DFT results

threefold F in HfO2, 3 nm on 1.6 nm of SiO2 with a dipole of +0.2 V / HSE06 trap levels in a multiphonon trap-assisted tunnelling and Tsu-Esaki device model / log₁₀ JG (A cm⁻²): -5.22